Simulation summary

With hybrid DFT (HSE06), we obtain for VRh4Pt4 (I4/mmm) a density of states within about 0.2 eV of the Fermi energy of 0.559 states/eV per atom. With hybrid DFT (HSE06), we obtain for the (11-20) facet of Hg3MgTe4 (#160) (11.5 Å thick film) a valence band maximum below the vacuum level of 5.49 eV. With hybrid DFT (HSE06), we obtain for a neutral gallium self-interstitial (Ga_i) in Ga4IrLa2Pt3 (#115) (30-atom simulation cell) a density of states within about 0.4 eV of the Fermi energy of 0.404 states/eV per atom. Calculations on Fe2Pt9Zn (#123) with r²SCAN+rVV10 yield a density of states within about 0.4 eV of the Fermi energy of 0.679 states/eV per atom, a spin polarization near the Fermi level of -3.14 % and a largest single-site spin moment (m_max) of 3.588 Bohr magnetons. Calculations on MgSe3Zn2 (#119) with DFT (PBEsol) yield a θ_D^el of 256.7 K. With DFT (r2SCAN), we obtain for PdTl2Br2Cl4 (I4/mmm) a m_e* of 0.53 m₀. Calculations on InN6Sc4Y (#156) with hybrid DFT (HSE06) yield a calculated largest E_g near the Fermi energy of 1.394 eV and a calculated E_LUMO − E_HOMO of 1.394 eV. With DFT (LDA), we obtain for CIn2S (#115) a K_0 of 89 GPa. Calculations on the (1 1 1) facet of ceria (CeO2) (9.3 Å thick film) with hybrid DFT (HSE06) yield an average nearest-neighbor distance of 2.303 angstrom, a film thickness (nucleus to nucleus) of 7.682 angstrom and a minimum nearest-neighbour distance of 2.293 angstrom. Calculations on a neutral cobalt antisite on the manganese site (Co_Mn) in Al2CoIr2MnTi2 (#115) (32-atom simulation cell) with DFT (r2SCAN) (remark: doubtful) yield an average outward relaxation of the first-neighbor shell around the defect of -0.019 angstrom and a largest atomic shift in the host crystal of 0.073 angstrom. With r²SCAN+D3(BJ)-ATM, we obtain for O4SiTi (#113) a m_e* of 2.28 m₀. With DFT (r2SCAN), we obtain for a thin (100)-oriented layer of Au3Mn (~8 Å thick, outermost Au replaced by Cu) a magnetic moment per atom of 1.11 μB/atom. With AM05, we obtain for a thin (110)-oriented layer of Ca4MgSr (thickness: approx. 8 Å, indexing: ordered cell) a density of states within about 0.2 eV of the Fermi energy of 1.210 states/eV per atom. Calculations on the (11-20) facet of IrPd5 (#187) (8.2 Å thick film) with DFT (r2SCAN) yield a vacuum work function of 4.83 eV. Calculations on a nitrogen substitutional on oxygen (N_O) (site 2 of 4) in Ba3O9Ta2Zr (#123) (1/18 substitution) with hybrid DFT (HSE06) yield a density of states within about 0.4 eV of the Fermi energy of 0.163 states/eV per atom. Calculations on a neutral scandium antisite on the hafnium site (Sc_Hf) in HfMgSc2 (#166) (36-atom simulation cell) with TM yield a density of states within about 0.4 eV of the Fermi energy of 1.212 states/eV per atom. Calculations on Pt2TeSCl4 (P1) with r²SCAN+rVV10 yield a formation energy of -0.57 eV atom⁻¹. Calculations on C2Hf2NZr (#156) with MACE-MPA-0 (machine-learned potential) yield a lowest optical phonon frequency at Γ (imaginary shown as negative) of 100.8 cm⁻¹. With PBE0, we obtain for thortveitite-type In2Ge2O7 (C2/m) a calculated largest E_g near the Fermi energy of 4.593 eV and a calculated E_LUMO − E_HOMO of 4.593 eV. As measured, In2Ge2O7 (C2/m) has a band gap of 4.43 eV. Calculations on Al3Cu2IrY3 (#189) with DFT (LDA) (remark: doubtful: it includes the strain energy of another functional's geometry) yield a formation energy of -0.60 eV atom⁻¹. With DFT (PBEsol), we obtain for the (1 1 1) facet of Pt3Yb (#221) (7.0 Å thick film) a vacuum work function of 4.34 eV. Calculations on tetragonal CsO4Tc with hybrid DFT (HSE06) yield a formation energy of -1.75 eV atom⁻¹. With DFT (PBEsol), we obtain for a neutral lead self-interstitial (Pb_i) in Pb2SeTe (#59) (32-atom simulation cell) a calculated E_LUMO − E_HOMO of 0.000 eV. Calculations on a chromium substitutional on titanium (Cr_Ti) (site 1 of 2) in D024 Pd3Ti (1/12 substitution) with DFT (r2SCAN) yield a substitution energy E_sub of 1.83 eV. Calculations on neutral carbon in an interstitial position (C_i) in La4Pt (#87) (25-atom simulation cell) with DFT (PBEsol) yield a density of states within about 0.4 eV of the Fermi energy of 1.217 states/eV per atom. With HSEsol, we obtain for the (1 0 0) facet of Al2MgZn2 (#139) (7.7 Å thick film) (remark: doubtful) a density of states within about 0.2 eV of the Fermi energy of 0.321 states/eV per atom. With DFT (LDA), we obtain for a cadmium substitutional on calcium (Cd_Ca) in Ca4GeP (#123) (1/16 substitution) (remark: doubtful: it includes the strain energy of another functional's geometry) a substitution energy E_sub of 1.10 eV. Calculations on a tin substitutional on germanium (Sn_Ge) (site 3 of 3) in BaGe2 (#62) (1/32 substitution) with hybrid DFT (HSE06) yield an a-axis lattice constant of 9.209 angstrom, a unit cell dimension b of 6.861 angstrom, a c lattice constant of 11.70 angstrom, an average distance from the dopant site to its 3 nearest neighbors of 2.712 angstrom and a ΔV_atom/V_atom of 0.803 %. With hybrid DFT (HSE06), we obtain for Ge substituting for P (next to 2 Ga and 2 In) in In3Ga2P2As3 (Cm) (1 in 6) (remark: doubtful: it includes the strain energy of another functional's geometry) a substitution energy E_sub of 1.67 eV. With DFT (PBEsol), we obtain for a neutral missing carbon atom (v_C) (site 2 of 3) in C5Hf6O (#12) (36-atom simulation cell, with respect to the elemental phases) an energy of formation of 1.83 eV. With DFT (LDA), we obtain for the (1 0 0) facet of Mo6Ti (#69) (7.8 Å thick film) a vacuum work function of 4.27 eV. With DFT (r2SCAN), we obtain for a neutral sulfur antisite on the tungsten site (S_W) (6-fold site) in a sheet of STeW (36-atom simulation cell) a valence band maximum below the vacuum level of 4.94 eV.